Crystal & Symmetry & System & Theory & (-1/0) thermodynamic transition level above the valence band edge [eV] & (-1/0) thermodynamic transition level below the conduction band edge [eV] \\
\hline
Al1 Sb1 Te1 Zn1 & R3m & antimony-on-tellurium antisite defect & r2SCAN+rVV10 with HSE06 band edges & 0.05 & 2.00 \\